First-principles data

## gas-phase conversion of SiH₂I₂ to SiH₂IOC(CH₃)(O) via protonolysis by CH₃C(O)OH with release of HI
ωB97M-V//ωB97X-D3(BJ) results
remark: this method missed its lab check on activation energies
enthalpic barrier at 298 K from infinitely separated reactants along the singlet reaction path: 42.6 kJ mol⁻¹

## monoclinic ZrO₂ in No. 14, C(O)–Sc(Zr) complex, charge +1, spin 1, on the O site with 3 Zr at a mean 2.09 Å, about C1 symmetry, nucleus: O with 1 Sc at 2.19 Å and 3 Zr at 2.19 to 2.24 Å, 2.68 Å from the atom with the most spin
r2SCAN on HSE06 geometries results
remark: in a test radical the isotropic part was over 25% off the all-electron value
¹⁷O isotropic hyperfine coupling constant: -9.07 MHz
anisotropic ¹⁷O hyperfine coupling constant b (A∥ = a + 2b): -2.53 MHz

## gaseous MoCl4(OtBu), name: (tert-butoxo)tetrachloromolybdenum
G0W0@ωB97X-D3(BJ)//ωB97X-D3(BJ) results
remark: not checked against measurements
ionization energy of occupied level 19, counted from the highest, degenerate levels grouped: 16.7 eV
ionization energy of occupied level 20, counted from the highest, degenerate levels grouped: 17.5 eV
ionization energy of occupied level 21, counted from the highest, degenerate levels grouped: 20.0 eV
ionization energy of occupied level 22, counted from the highest, degenerate levels grouped: 23.6 eV
ionization energy of occupied level 23, counted from the highest, degenerate levels grouped: 24.2 eV
ionization energy of occupied level 24, counted from the highest, degenerate levels grouped: 24.9 eV

## GaSb in No. 216, Mg_Ga at the Sb core of the 30° Shockley partial dislocation, Burgers vector 1/6⟨112⟩, line along ⟨110⟩, glide plane (111), core structure: glide set, with its core atoms paired along the line, one defect per 17.3 Å of line
dielectric-dependent r2SCAN hybrid on r2SCAN geometries results
remark: the same calculation in r2SCAN missed its lab check in Si; includes the potential of a charged line, which depends on the cell; an electronic state is unsure
binding energy to the dislocation in charge state -1 (positive = attractive): 0.48 eV